Ag (Fm-3m), (111) surface, 12.0 Å film by revPBE -> density of electronic states g(E) within roughly 0.2 eV on either side of the Fermi level 0.285 states/eV per atom
Zr₂CSi(010) (Pmc2₁), 10.1 Å film by GGA-PBEsol -> density of electronic states g(E) within roughly 0.2 eV on either side of the Fermi level 0.473 states/eV per atom